DFT results

r2SCAN meta-GGA predicts that S substitution for W at the (103)[010] symmetric tilt GB in C11b-type WSi2 (substituting for W 2.0 Å from the boundary plane, one solute atom per 1.00 nm²) (remark: not checked against measurements) has a segregation energy E_seg (zero: solute substituting in bulk WSi2, negative: bound) of -1.28 eV.